wurtzite-stannite Cu2HgGeS4 (Pmn21): theory against experiment

Density
- calculated, DFT-r2SCAN: 5.51 g/cm³
- calculated, r2SCANh: 5.52 g/cm³
- calculated, DFT-HSE06: 5.435 g/cm³
- calculated, r2SCAN+rVV10: 5.59 g/cm³
- expt.: 5.5185 g/cm³ (high-temperature orthorhombic, calculated from X-ray cell)
- expt.: 5.526 g/cm³ (wurtz-stannite, 300 K, X-ray)

Band gap
- calculated, r2SCANh: 1.04 eV
- calculated, BEEF-vdW: 0.23 eV
- calculated, PBEsol+U: 0.38 eV
- calculated, DFT-HSE06: 1.23 eV
- calculated, WC: 0.22 eV
- calculated, mBJ: 0.63 eV
- calculated, TPSSh: 0.93 eV
- calculated, DFT-r2SCAN: 0.36 eV
- calculated, HSE06 with spin-orbit coupling: 1.18 eV
- calculated, DFT (LDA): 0.24 eV
- calculated, CAM-B3LYP: 4.03 eV
- calculated, HISS: 1.84 eV
- calculated, vdW-DF3-opt2: 0.00 eV
- calculated, GLLB-SC: 1.08 eV
- expt.: 1.6 eV (high-temperature orthorhombic)